DFT results

| Crystal | Space group | System | Functional | Remark | Result |
|---|---|---|---|---|---|
| PbCdBr4 | P2/m | - | rev-vdW-DF2 | - | mean layer spacing 6.259 Å |
| In₂Al₂AsPSb₂ | Pm, monoclinic | - | DFT (PBE) | - | volume 29.0 Å³ per atom |
| PtCu6 | C2/m | - | DFT (PBE) | - | lowest ω_opt(Γ) (< 0 if imaginary) 78.47 cm^-1 |
| ordered Ge₀.₅Si₀.₅O₂ | C2, monoclinic | bismuth replacing germanium, 1 in 6 | hybrid DFT (HSE06) | - | theoretical widest DOS gap near the Fermi level E_F 3.108 eV; theoretical HOMO-LUMO energy gap ΔE_HL 1.581 eV; total spin magnetic moment of the cell 1 Bohr magnetons; largest local magnetic moment (spin contribution) 0.199 Bohr magnetons |
| (112̄0)-oriented WC-type NbN surface | - | 14.8 Å film | DFT (PBE) | - | electronic density of states near the Fermi level (within about 0.2 eV) 0.357 states/eV per atom |
| FePt₂Hg | P4/mmm, tetragonal | neutral mercury vacancy, 32-atom cell | DFT (PBE) | - | electronic density of states near the Fermi level (within about 0.4 eV) 0.653 states/eV per atom; near-E_F spin polarization -46.82 %; largest local magnetic moment (spin contribution) 3.167 Bohr magnetons |
| (0001)-oriented MgAl₂ surface | P3̄m1, trigonal | 14.3 Å film | DFT (PBE) | - | vacuum work function 4.11 eV |
| (001)-oriented orthorhombic perovskite NaMgF₃ surface | - | 10.7 Å film | HSE06@PBE | - | theoretical E_g 8.15 eV |
| Sc2AlIn3N6 | C2/m | - | DFT (LDA) | - | ΔH_f -0.99 eV atom⁻¹ |
| Hf₅GaSn₃ | P6₃/mcm, hexagonal | scandium replacing hafnium (8-fold site), 1 in 20 | DFT (PBE) | doubtful: it includes the strain energy of another functional's geometry | substitution energy -0.21 eV |
| ordered GaSe₀.₆₂₅S₀.₃₇₅ | P3m1, trigonal | - | PBE+D3(BJ) | - | lattice parameter a 3.706 Å; c lattice constant 31.37 Å |
| (010)-oriented TaNbAsP surface | Imm2, orthorhombic | 3.4 Å film | rev-vdW-DF2 | - | valence band maximum below the vacuum level 5.05 eV |
| karelianite (V₂O₃) | - | - | DFT (PBEsol) | doubtful | electronic density of states near the Fermi level (within about 0.2 eV) 0.303 states/eV per atom; near-E_F spin polarization 19.82 % |
| rutile IrO₂ | - | rhodium replacing iridium, 1 in 8 | DFT (PBEsol) | doubtful | substitution energy -0.31 eV |
| ordered W₀.₅Mo₀.₅N | P6₃/mmc, hexagonal | neutral tungsten vacancy, under +0.75% of biaxial strain in the (0001) plane (on the ordered crystal's own axes), 32-atom cell | DFT (PBE) | - | average outward displacement of the defect's nearest neighbors 0.001 Å; max. displacement of host atoms 0.113 Å |
| spinel CdGa₂O₄ | - | silicon replacing gallium, 1 in 8 | DFT (PBE) | - | substitution energy -0.88 eV |
| CdCl2 | R-3m | sheet, 1 layer | SCAN | - | electron effective mass m* 0.47 m₀ |
| ordered Sc₀.₅Ga₀.₅N | P3m1, trigonal | - | r2SCAN+D3(BJ) | - | hole effective mass (harmonic mean over directions) 2.561 m₀; shear modulus (VRH average) 62.32 GPa; Hill Young's modulus E_H 166.0 GPa; elastic modulus C11 270.7 GPa; elastic modulus C12 124.3 GPa; elastic modulus C13 123.8 GPa |
| GaAlSbAs | R3m, rhombohedral | - | DFT (PBE) | doubtful: the cell and its end members may not have kept one structure | enthalpy of mixing ΔH_mix from the R3m end members GaAlSb₂ and GaAlAs₂ 22.10 meV/atom |
| (112̄0)-oriented HfMoN₂ surface | P6̄m2, hexagonal | 3.6 Å film | DFT (PBEsol) | - | electronic density of states near the Fermi level (within about 0.2 eV) 0.623 states/eV per atom |
| alumotantite (AlTaO₄) | - | (010) surface, 16.9 Å film | HSE06@PBE | - | theoretical E_g 5.23 eV |
| PdNi | Pmmn, orthorhombic | - | DFT (PBE) | - | theoretical E_g 0.00 eV |
| ordered Hf₀.₇₅Zr₀.₂₅O₂ | Amm2, orthorhombic | neutral hafnium self-interstitial, 24-atom cell, from the pure elements | rSCAN | doubtful: it includes the strain energy of another functional's geometry | defect formation energy 4.46 eV |
| CsRbSnCl₆ | F4̄3m, cubic | - | DFT (PBE) | - | bulk modulus B 9 GPa |
| (001)-oriented CuAuSn surface | I4/mmm, tetragonal | 12.8 Å film | DFT (r2SCAN) | - | vacuum work function 4.62 eV |
| (001)-oriented Ag₂Cd surface | Immm, orthorhombic | 9.0 Å film | DFT (PBEsol) | doubtful: it includes the strain energy of another functional's geometry | specific surface energy 1.08 J/m² |
| NaBiS₂ | - | (112̄0)-oriented film, about 8 Å thick ({110} on the underlying cubic axes), with Y for the outermost Bi | hybrid DFT (HSE06) | - | electron affinity 2.03 eV |
| ordered Sn₀.₁Ge₀.₇Si₀.₂ | Cm, monoclinic | neutral tin vacancy, 40-atom cell, from the pure elements | DFT (PBEsol) | - | defect formation energy 1.67 eV |
| ZrRuSi₂ | Pmc2₁, orthorhombic | - | DFT (r2SCAN) | - | electronic density of states near the Fermi level (within about 0.2 eV) 0.433 states/eV per atom |
| (110)-oriented Cs₂NiF₆ surface | Fm3̄m, cubic | 12.5 Å film | DFT (PBEsol) | - | mean NN distance 2.070 Å; geometric slab thickness excluding atomic radii 11.67 Å; minimum nearest-neighbour distance 1.781 Å |
| Sc4Fe3CoRh4 | P2/m | - | DFT (PBE) | - | average distance from Fe to its 6 nearest neighbors 2.492 Å; average distance from Co to its 6 nearest neighbors 2.510 Å |
| Sb2Se2Te | R3m | sheet, 2 layers | hybrid DFT (HSE06) | doubtful | electron affinity 5.22 eV |